Simulation summary

| compound | case | functional | remark | Fermi level above the 4H-SiC VBM at which charge states +2 and 0 have equal formation energy [eV] | +2/0 transition level below the CBM of 4H-SiC [eV] | Fermi level above the amorphous SiO₂ VBM at which charge states +2 and 0 have equal formation energy [eV] | thermodynamic transition level (+2/0), energy below the conduction band minimum of amorphous SiO₂ [eV] |
|---|---|---|---|---|---|---|---|
| C substituting for Si close to the interface between SiO₂ and 4H-SiC(1-100) | interface 2, site 0.3 Å inside 4H-SiC, with 3 C and 1 O nearest neighbours bonded | HSE06 | one site in one model; includes a wider rearrangement of the stack; this method missed its lab check | 0.57 | 2.57 | 3.06 | 4.41 |